olivine-type Mg2SnS4 / r²SCAN+rVV10 / magnetization M 0.00 Bohr magnetons per atom